With r2SCAN+rVV10, we obtain for the reaction MoCl5 → MoCl5* (between the inhibitors) at a full inhibitor layer of butanal (bound by butanal → C4H7O* + ½ H2; 5.9 per nm²) on bare Mo(110) (1.54 nm² cell) (remark: not checked against measurements; the inhibitors move aside, over an unknown barrier; the top may be a constrained point on the way into the layer) an energy of the transition state with respect to the separated reactants of -0.64 eV.
Calculations on the reaction AlMe3 → C3H8Al* + H* (by C-H scission; AlMe3 = trimethylaluminium) at a full inhibitor layer of (dimethylamino)trimethylsilane (bound by SiMe3(NMe2) → SiC5H14N* + ½ H2; 1.9 per nm²) on clean ruthenium (0001) surface (A = 1.57 nm² per cell) with r2SCAN+rVV10 (remark: not checked against measurements; from a constrained structure, not a true saddle; the inhibitors move aside, over an unknown barrier; the top may be a constrained point on the way into the layer) yield an energy of the transition state with respect to the separated reactants of -0.13 eV and a transition-state destabilization by the inhibitor (positive if raised), inhibited minus uninhibited surface at their respective best sites of 1.59 eV.
With rev-vdW-DF2//r2SCAN+rVV10, we obtain for the reaction O-H* + Ru(tmm)(CO)3 → O-Ru(CO)3(tmm·H)* (Ru(tmm)(CO)3 = tricarbonyl(trimethylenemethane)ruthenium) at a full inhibitor layer of (dimethylamino)trimethylsilane (bound by SiMe3(NMe2) + H* → SiC3H9* + C2H7N; 3.0 per nm²), less one molecule per cell, on hydroxylated m-ZrO<sub>2</sub>(-111) slab carrying 4.5 bridging OH per nm² (A = 1.33 nm² per cell) (remark: not checked against measurements) an energy of the transition state with respect to the separated reactants of 0.71 eV, a barrier height measured from the adsorbed state of 1.38 eV, a transition-state destabilization by the inhibitor (positive if raised), inhibited minus uninhibited surface at their respective best sites of 0.32 eV and an E(adsorbed products) − E(separated reactants) of 0.27 eV.
With r2SCAN+rVV10, we obtain for the reaction O-H* + Ru(EtCp)2 → O-Ru(EtCp)* + EtCpH (Ru(EtCp)2 = bis(ethylcyclopentadienyl)ruthenium) at a full inhibitor layer of tris(dimethylamino)(methyl)silane (bound by SiMe(NMe2)3 + H* → SiC5H15N2* + C2H7N; 1.4 per nm²), less one molecule per cell, on amorphous SiO2 with 4.1 OH per nm² (1.45 nm² cell) (remark: not checked against measurements; one patch of a glass that a learned potential made; the slab has a lower form) an energy of the transition state with respect to the separated reactants of 0.94 eV, a barrier height measured from the adsorbed state of 2.10 eV, an E(adsorbed products) − E(separated reactants) of -0.30 eV and a ΔE<sub>r</sub> for non-interacting reactants going to non-interacting products of 1.64 eV.
With optB88-vdW//r2SCAN+rVV10, we obtain for the reaction Mo(NMe2)4 → Mo(NMe2)3* + NMe2* (Mo(NMe2)4 = tetrakis(dimethylamido)molybdenum) at a full inhibitor layer of acetic acid (bound by AcOH → C2H3O2* + ½ H2; 7.4 per nm²) on clean tungsten (110) surface (A = 1.48 nm² per cell) (remark: not checked against measurements; from a constrained structure, not a true saddle; the inhibitors move aside, over an unknown barrier) an energy of the transition state with respect to the separated reactants of 7.49 eV, a barrier height measured from the adsorbed state of 8.20 eV and a transition-state destabilization by the inhibitor (positive if raised), inhibited minus uninhibited surface at their respective best sites of 11.65 eV.
Calculations on the reaction O-H* + MoO2Cl2 → O-MoO2Cl* + HCl at a full inhibitor layer of hexafluoroacetylacetone (enol) (bound by Hhfac + OH* → C5HO2F6* + H2O; 2.7 per nm²) on a-Al<sub>2</sub>O<sub>3</sub> (7.2 OH/nm²) (A = 1.11 nm² per cell) with r2SCAN+rVV10 (remark: not checked against measurements; one patch of a glass that a learned potential made; the slab has a lower form) yield an energy of the transition state with respect to the separated reactants of 0.68 eV, a barrier height measured from the adsorbed state of 1.17 eV, an E(adsorbed products) − E(separated reactants) of 0.16 eV and a ΔE<sub>r</sub> for non-interacting reactants going to non-interacting products of 0.29 eV.
With rev-vdW-DF2//r2SCAN+rVV10, we obtain for the reaction [C5H7O2]* + Hf(NMe2)4 → NMe2* + [C5H7O2]Hf(NMe2)3* (Hf(NMe2)4 = tetrakis(dimethylamido)hafnium) at a full inhibitor layer of acetylacetone (enol) (bound by Hacac → C5H7O2* + ½ H2; 3.4 per nm²) on clean TiN(100) surface (A = 1.78 nm² per cell) (remark: not checked against measurements; from a constrained structure, not a true saddle) an energy of the transition state with respect to the separated reactants of 3.27 eV.
Calculations on the etch step (*N)3Si(NH2) + HF(g) + HF(g) → (*N)2SiF(NH2) + *NH + HF(g) (HF breaking the Si-N back bond, with a second HF as the proton's relay) on β-Si<sub>3</sub>N<sub>4</sub>(10-10) surface with 4.5 NH<sub>2</sub> groups and 4.5 NH groups per nm² (simulation cell of 1.32 nm²) with rev-vdW-DF2//r2SCAN+rVV10 (remark: r2SCAN+rVV10 missed its lab check on barriers; a higher saddle may lie on the way; a lower path may exist; the saddle covers only a later part of the step) yield an energy of the transition state with respect to the infinitely separated reactants of 0.05 eV.
Calculations on the reaction Si-C + HF → Si-F + H-C of one molecule with one Si-C bond in hydrogenated amorphous SiCN with 21 atomic percent hydrogen (simulated as Si<sub>46</sub>N<sub>32</sub>C<sub>26</sub>H<sub>28</sub>) (one site selected for low TS energy, d(Si–C) = 1.96 Å, attacked Si with 1 N and 3 C neighbors, leaving C with 4 Si, ∠Si–C–Si = 85°, 110°, 132° from the attacked bond) with r2SCAN+rVV10 (remark: barely checked against measurements; the glass is a bond-switching model; this glass's gap and easiest reactions may be those of defects; probably about 0.2 eV too low, to judge by coupled cluster on molecules) yield a TS energy (relative to the isolated molecule and bare glass) of 0.17 eV and an activation energy relative to the molecule's lowest-energy state next to the bond of 0.96 eV.
Calculations on the reaction Si-O + H2O → Si-OH + H-O of one molecule with one Si-O bond in non-crystalline Zn<sub>2</sub>SiO<sub>4</sub> (attack on Si with 4 O ligands, at one bond of length 1.6 Å selected for a low TS, leaving O attached to 1 Si and 1 Zn at 109° relative to the bond) with r2SCAN on r2SCAN+rVV10 geometries (remark: barely checked against measurements; a learned potential made the glass; other bonds change too; probably about 0.2 eV too low, to judge by coupled cluster on molecules; the search is unsure in glasses with a metal; the highest of 2 saddles) yield a TS energy (relative to the isolated molecule and bare glass) of -0.04 eV.
With r2SCAN+rVV10, we obtain for the reaction HfCp(NMe2)3 → Hf(C5H5)(NMe2)2* + NMe2* (HfCp(NMe2)3 = (cyclopentadienyl)tris(dimethylamido)hafnium) at a full inhibitor layer of acetic acid (bound by AcOH → C2H3O2* + ½ H2; 6.7 per nm²), less one molecule per cell, on clean copper (111) surface (A = 1.48 nm² per cell) (remark: not checked against measurements; a surface atom is drawn up, over an unknown barrier; from a constrained structure, not a true saddle; the inhibitors move aside, over an unknown barrier) an energy of the transition state with respect to the separated reactants of 0.52 eV, a barrier height measured from the adsorbed state of 1.27 eV and a transition-state destabilization by the inhibitor (positive if raised), inhibited minus uninhibited surface at their respective best sites of 1.29 eV.
Calculations on the reaction Hf(NEtMe)4 → Hf(NEtMe)3* + NEtMe* (dissociative adsorption) on bare monoclinic HfO2(-111) (1.31 nm² cell) with HSE06-D3(BJ)//r2SCAN+rVV10 (remark: r2SCAN+rVV10 missed its lab check on barriers; a higher saddle may lie on the way; a lower path may exist; crowded by its periodic images; the saddle covers only a later part of the step) yield an E<sub>TS</sub> − E(separated reactants) of -3.13 eV and a reverse barrier height E<sub>b</sub>,rev of 0.61 eV.
With PBE0-D3(BJ) on r2SCAN+rVV10 geometries, we obtain for the reaction Si-N + H2O → Si-OH + H-N of one molecule with one Si-N bond in amorphous Si<sub>52</sub>N<sub>56</sub>H<sub>16</sub> (a model of Si-rich SiN:H at 13 at.% H concentration) (at one 1.75 Å bond picked for a low transition state, with the attacked Si bonded to 3 N and 1 Si, and the leaving N to 1 H and 2 Si at angles of 109° and 123° to the bond) (remark: barely checked against measurements; the glass is a bond-switching model; probably about 0.2 eV too low, to judge by coupled cluster on molecules; the attacked bond doesn't fully break) a TS energy (relative to the isolated molecule and bare glass) of 0.06 eV and an activation energy relative to the molecule's lowest-energy state next to the bond of 0.58 eV.
With r2SCAN+rVV10, we obtain for the reaction Hf(NMe2)4 → Hf(NMe2)3* + NMe2* (Hf(NMe2)4 = tetrakis(dimethylamido)hafnium) at a full inhibitor layer of 3-hexyne (bound by hexyne → C6H9* + ½ H2; 3.4 per nm²), less one molecule per cell, on clean cobalt (0001) surface (A = 1.47 nm² per cell) (remark: not checked against measurements; from a constrained structure, not a true saddle) an energy of the transition state with respect to the separated reactants of 1.21 eV and a barrier height measured from the adsorbed state of 2.10 eV.
Calculations on the reaction O-H* + HfCl4 → O-HfCl3* + HCl at a full inhibitor layer of butylphosphonic acid (bound by BuPO3H2 + OH* → PC4H10O3* + H2O; 3.4 per nm²) on amorphous TiO2 with 4.1 OH per nm² (1.46 nm² cell) with optB88-vdW//r2SCAN+rVV10 (remark: not checked against measurements; a surface atom is drawn up, over an unknown barrier; from a constrained structure, not a true saddle; one patch of a glass that a learned potential made) yield an energy of the transition state with respect to the separated reactants of 1.52 eV, a barrier height measured from the adsorbed state of 3.09 eV and a transition-state destabilization by the inhibitor (positive if raised), inhibited minus uninhibited surface at their respective best sites of 2.90 eV.
With optB88-vdW//r2SCAN+rVV10, we obtain for the reaction [C4H12NSi]H* + Hf(NMe2)4 → [C4H12NSi]Hf(NMe2)3* + HNMe2 (Hf(NMe2)4 = tetrakis(dimethylamido)hafnium) at a full inhibitor layer of bis(dimethylamino)dimethylsilane (bound by SiMe2(NMe2)2 + 2 H* → SiC4H13N* + C2H7N; 2.0 per nm²), less one molecule per cell, on W native oxide, modeled as a-WO<sub>3</sub> with 4.1 OH/nm² (A = 1.46 nm² per cell) (remark: not checked against measurements; one patch of a glass that a learned potential made) an energy of the transition state with respect to the separated reactants of -0.33 eV, a barrier height measured from the adsorbed state of 0.88 eV, an E(adsorbed products) − E(separated reactants) of -1.07 eV and a ΔE<sub>r</sub> for non-interacting reactants going to non-interacting products of -0.30 eV.
With r2SCAN+rVV10, we obtain for the reaction Si-H + H2 → Si-H + H2 of one molecule with one Si-H bond in hydrogenated amorphous silicon (a-Si:H) containing 10% hydrogen (H<sub>12</sub>Si<sub>108</sub> supercell) (at one 1.5 Å bond picked for a low transition state, with the attacked Si bonded to 1 H and 3 Si, and the leaving H to 1 Si) (remark: barely checked against measurements; a learned potential made the glass; other bonds change too; some cells of the glass have a lower form; probably about 0.2 eV too low, to judge by coupled cluster on molecules; the highest of 2 saddles; a higher saddle may lie on the way) a TS energy (relative to the isolated molecule and bare glass) of 1.98 eV.
Calculations on the reaction La-O + NH3 → La-NH2 + H-O of one molecule with one La-O bond in non-crystalline LaAlO<sub>3</sub> (at a representative 2.45 Å La–O bond, with the attacked La coordinated by 6 O, and the leaving O by 1 Al and 3 La at 99°, 112° and 121° to that bond) with rev-vdW-DF2 on r2SCAN+rVV10 geometries (remark: barely checked against measurements; a learned potential made the glass; other bonds change too; probably about 0.2 eV too low, to judge by coupled cluster on molecules; the search is unsure in glasses with a metal; the attacked bond doesn't fully break; a higher saddle may lie on the way) yield a TS energy (relative to the isolated molecule and bare glass) of 2.07 eV and an activation energy relative to the molecule's lowest-energy state next to the bond of 0.25 eV.